hydroxyl-covered α-Al2O3(0001) surface bearing 15.3 bridging OH groups nm⁻², reaction O-H* + O-HfCl3* → (O)2HfCl2* + HCl (later ligand exchange; following O-H* + HfCl4 → O-HfCl3* + HCl; the grafted Hf is bonded to one O and two OH of the surface), 1.37 nm² surface cell by r2SCAN+rVV10 (remark: this method missed its lab check on barriers; a lower path may exist; the path ends above the lowest product, and the step's own rise may be far lower) → overall barrier height, largest energy difference between any state and a later, higher one, counting desorption 2.18 eV
diffusion of subsurface H toward the Mo(111) surface, absorbed H (up to 2.15 Å deep) to adsorbed, each in its lowest-energy site, 1.9 atoms/nm² by BEEF-vdW on rescaled rev-vdW-DF2 geometries (remark: the same calculation in rev-vdW-DF2 missed its lab check; run without spin, though it may be magnetic) → overall electronic energy barrier (w/o ZPVE) 0.37 eV
inward diffusion of O at the stepped Ru(10-15) surface, the most weakly bound atom of an adsorbed layer of 14.8 O atoms/nm² (15 per cell), with the others left on the surface, from its most stable site up to 2.15 Å deep to that 2.15 to 4.3 Å deep by rev-vdW-DF2 (remark: not checked against measurements) → overall electronic energy barrier (w/o ZPVE) 2.47 eV, ZPE correction to the activation energy -0.01 eV, frequency prefactor evaluated at 300 °C 6.7e+12 s⁻¹
F diffusion into the Rh(110) surface, fluorine coverage 1.6 nm⁻², from the most favorable site on the surface to the most favorable one at most 2.15 Å beneath it by rev-vdW-DF2 (remark: not checked against measurements; the saddle leads to a state with a displaced host atom) → overall electronic energy barrier (w/o ZPVE) 4.71 eV, ZPE correction to the activation energy -0.01 eV, frequency prefactor evaluated at 300 °C 1.9e+12 s⁻¹
α-cristobalite SiO2(101) with 4.9 single silanols per nm², reaction O-AlMe2* + H2 → O-AlHMe* + CH4 (co-reactant's ligand exchange; following O-H* + AlMe3 → O-AlMe2* + CH4; the grafted Al is bonded to one O and one OH of the surface), 1.63 nm² cell by HSE06-D3(BJ)//r2SCAN+rVV10 with a CCSD(T) cluster correction (remark: r2SCAN+rVV10 missed its lab check on barriers; includes a rearrangement after desorption) → largest energy rise from any state to any later state along the reaction coordinate, including product desorption 1.95 eV
O migration (outward) at ScSi(010) (Sc termination), axes c < a < b, the most weakly bound atom of an adsorbed layer of 5.2 O atoms/nm² (3 per cell), with the others left on the surface, from its most stable site up to 2.15 Å deep to that on the surface by r2SCAN+rVV10 on rescaled rev-vdW-DF2 geometries (remark: not checked against measurements) → overall electronic energy barrier (w/o ZPVE) 0.72 eV
near-surface F diffusion into the Si-terminated (112) slab of tetragonal MoSi2, weakest-bound F_ads of 8 per cell (9.7 atoms nm⁻²), starting in the first 2.15 Å below the surface and ending 2.15–4.3 Å below it, both at minimum-energy sites, coadsorbates staying on the surface by RPBE on rescaled rev-vdW-DF2 geometries (remark: not checked against measurements; a whole plane shifted sideways, so it may depend on the slab's size; a lower route may have been missed) → overall electronic energy barrier (w/o ZPVE) 1.21 eV
N diffusion into the W(100) surface, 1.2 N atoms/nm², from the lowest-energy site within 2.15 Å below the surface to the lowest-energy site at a depth of 2.15–4.3 Å by r2SCAN+rVV10 on rescaled rev-vdW-DF2 geometries (remark: the same calculation in rev-vdW-DF2 missed its lab check) → overall electronic energy barrier (w/o ZPVE) 1.50 eV
GaF3(01-12) at its fivefold site, ligand transfer F* + SiCl4 → Cl* + SiFCl3, which hands Cl to a top Ga atom (originally bonded to 5 F; already with 1 Cl in place of as many F), 2.01 nm² surface cell by r2SCAN+rVV10 (remark: this method missed its lab check on barriers; a higher saddle may lie on the way; other bonds change too; the ligand ends on another atom; the saddle covers only a later part of the step) → maximum energy climb along the path through desorption, from any state to a later one 0.36 eV
fluorinated monoclinic ZrO2(-111), with 18.0 F per nm², ligand transfer F* + CCl4 → Cl* + CFCl3, which hands Cl to a top Zr atom (originally bonded to 5 F and 3 O), 1.33 nm² cell by rev-vdW-DF2//r2SCAN+rVV10 (remark: r2SCAN+rVV10 missed its lab check on barriers; other bonds change too; the product has a lower form; the saddle may be that of another motion; the starting site has a lower form; the surface is metastable, as it has a lower form) → maximum energy climb along the path through desorption, from any state to a later one 1.36 eV
inward nitrogen diffusion at ZrSi2(021) (Si-terminated), axes c < a < b, the most weakly bound atom of an adsorbed layer of 9.8 N atoms/nm² (6 per cell), with the others left on the surface, from its most stable site up to 2.58 Å deep to that 2.58 to 5.16 Å deep by r2SCAN+rVV10 on rescaled rev-vdW-DF2 geometries (remark: not checked against measurements; the layer reconstructs the surface, and other reconstructions may be lower; metastable, as a structure with one of the layer's atoms under the surface lies lower) → overall electronic energy barrier (w/o ZPVE) 2.48 eV
outward diffusion of S at the Ta(110) surface, 1.6 S atoms/nm², from its most stable site up to 2.15 Å deep to that on the surface by BEEF-vdW on rescaled rev-vdW-DF2 geometries (remark: not checked against measurements; a host atom moved far off its site; the saddle leads to a state with a displaced host atom) → overall electronic energy barrier (w/o ZPVE) 0.21 eV
inward carbon diffusion at Al3Ta(110) (Al-terminated), carbon coverage 1.4 nm⁻², from the most favorable site on the surface to the most favorable one at most 2.15 Å beneath it by rev-vdW-DF2 (remark: not checked against measurements) → overall electronic energy barrier (w/o ZPVE) 1.04 eV, ZPE correction to the activation energy -0.03 eV
outward diffusion of N at the Si/Ti-terminated Ti5Si3(0001) surface, 2.1 N atoms/nm², from its most stable site 2.15 to 4.3 Å deep to that up to 2.15 Å deep by rev-vdW-DF2 (remark: not checked against measurements) → overall electronic energy barrier (w/o ZPVE) 3.29 eV, ZPE correction to the activation energy -0.02 eV, frequency prefactor evaluated at 300 °C 7.8e+12 s⁻¹
fluorinated β-Ga2O3 (010) surface with an F coverage of 11.6 nm⁻², ligand transfer F* + PCl3 → Cl* + PFCl2, which hands Cl to a top Ga atom (originally bonded to 3 F and 2 O), 1.37 nm² surface cell by ωB97M-V//r2SCAN+rVV10 (remark: r2SCAN+rVV10 missed its lab check on barriers; a more strongly bound state lies off this path; the surface is metastable, as it has a lower form) → maximum energy climb along the path through desorption, from any state to a later one 0.71 eV
outward diffusion of N at the Nb(110) surface, 1.6 N atoms/nm², from its most stable site 2.15 to 4.3 Å deep to that up to 2.15 Å deep by RPBE on rescaled rev-vdW-DF2 geometries (remark: the same calculation in rev-vdW-DF2 missed its lab check) → overall electronic energy barrier (w/o ZPVE) 1.78 eV